Simulation summary

AlInPd$_{2}$Ba [P4/nmm], (100)-oriented surface, 4.6 Å thick film / PBEsol / work function: 2.32 eV
B$_{8}$N$_{3}$P$_{4}$As [Pmm2], Ge dopant on a B site ($\mathrm{Ge_{B}}$) (site 1 of 6), on 1 of 32 sublattice sites / LDA / total spin moment per cell: 0.925 μ_B / max. atomic spin moment m$_{s}$: 0.396 μ_B
Ti4C3S [P63/mmc], N substituting for C (site 2 of 2), 5.56% N / TM / density of states within about 0.4 eV of the Fermi energy: 0.311 states/eV per atom
Zr3TiN4 [I4/mmm], (100) surface, 11.2 Å film / r²SCAN / work function: 2.23 eV
LiYW2O8 [P2/c], neutral W-on-Y antisite, 48-atom cell / PBEsol / total spin moment per cell: 3 μ_B
La$_{4}$N$_{2}$SSe$_{2}$ [C2/m], (010)-oriented surface, 6.0 Å thick film / PBEsol / surface energy: 1.16 J/m2
Ga$_{6}$N$_{2}$PAs$_{3}$ [P1] / HSE06 / density of states within about 0.4 eV of the Fermi energy: 0.032 states/eV per atom
SnTi$_{3}$ [Pmmn] / PET-OMAD-S (machine-learned potential) / formation energy from the elements: -0.34 eV atom⁻¹
Sc$_{3}$Se$_{2}$S [Immm], (001)-oriented surface, 22.8 Å thick film / MS-B86bl / work function: 2.86 eV
ordered Hf$_{0.5}$Ti$_{0.5}$Cr$_{2}$ [F-43m], neutral Cr on the Ti site ($\mathrm{Cr_{Ti}}$), supercell of 24 atoms / r²SCAN / average nearest-neighbor outward relaxation at the defect site: -0.014 Å / maximum host-atom displacement Δr$_{max}$: 0.016 Å
Pb$_{7}$Se$_{4}$Te$_{3}$ [Cm], neutral interstitial Te ($\mathrm{Te_{i}}$), supercell of 42 atoms / HSE06 / maximum host-atom displacement Δr$_{max}$: 1.245 Å
Sn$_{4}$AuPd$_{2}$ [C2/m], (110)-oriented surface, 7.5 Å thick film / SG4 / theoretical band gap E$_{g}$: 0.00 eV
ZrTi2NbN4 [P4mm] / HSE06 / density of states within about 0.4 eV of the Fermi energy: 0.334 states/eV per atom
Ga$_{2}$Ag$_{7}$Au$_{2}$ [C2/m], (010)-oriented surface, 12.0 Å thick film / r2SCAN+SOC / density of states within about 0.2 eV of the Fermi energy: 0.328 states/eV per atom
GaCu$_{7}$Si$_{2}$ [I4/mmm], (100)-oriented surface, 4.0 Å thick film / PBEsol / density of states within about 0.2 eV of the Fermi energy: 0.312 states/eV per atom
LaIrAl6 [P4/mmm], neutral Ir-on-La antisite, 32-atom cell, from the pure elements / PBEsol / E$_{form}$: 4.30 eV